- ScSbO4 [Cmmm], +5.4% shear strain between [001] and [010]: DFT (LDA) calculated band gap 1.30 eV
- trigonal AlBN2 [P3m1], under biaxial strain of -3% in the (0001) plane: DFT-PBEsol calculated band gap 3.51 eV
- tetragonal LuBi2O4Cl [P4/mmm], under biaxial strain of -0.5% in the (001) plane: HSE06@PBE calculated smallest direct gap 2.947 eV
- rhombohedral TiCrC2 [R-3m], under biaxial strain of -0.75% in the (11-20) plane: DFT-PBEsol volume 8.8 Å³/atom
- orthorhombic Hf (hafnium) [Ibam]: PET-OMat-S (machine-learned potential) energy relative to the hcp structure 41.58 meV/atom
- hexagonal NbTiN2 [P-6], with the lattice vectors of NbRuN2: DFT (LDA) density of states within about 0.4 eV of the Fermi level 0.423 states/eV per atom
- rhombohedral PtFe [R-3m], (0001)-plane biaxial strain: -3%, cell clamped out of plane: DFT-PBEsol (remark: not the ground state) net moment 0.00 μB/atom; vs experimental value: unstrained PtFe (L1_0, P4/mmm): saturation moment per atom 1.7 μB (approximate value, magnetometry)
- NbSeTe [P3m1], +0.75% biaxial strain in the (0001) plane: PBE+D3(BJ) energy relative to the unstrained cell 1.048 meV/atom, mean in-plane stress, positive in tension 1.236 GPa
- trigonal MgGeN2 (magnesium germanium nitride) [P3m1]: PET-OMat-S+D3(BJ) (machine-learned potential) lowest optical phonon at the zone centre (negative if imaginary) 142.2 cm⁻¹
- monoclinic Ga2AlBN4 [Pm], under biaxial strain of -1% in the (001) plane: DFT (LDA) energy relative to the unstrained cell 2.945 meV/atom, mean in-plane stress, positive in tension -5.051 GPa
- cubic Mg3CdO4 [Pm-3m]: DFT-PBE lowest optical phonon at the zone centre (negative if imaginary) 138.9 cm⁻¹
- monoclinic In4P3As [Cm], under biaxial strain of +1% in the (001) plane: DFT-PBEsol calculated smallest direct gap 0.247 eV
- orthorhombic Ge2Si [Imma], +1.5% [001]/[100] shear strain: DFT-r2SCAN mean electron mass 0.22 m_e
- monoclinic ScCu2GaO4 [C2/m]: mBJ mean electron mass 0.62 m_e
- HfZr3O8 [P1]: HSE06@PBE calculated smallest direct gap 5.689 eV
- rhombohedral Ba2LaTaO6 [R-3]: DFT-HSE06 calculated smallest direct gap 5.343 eV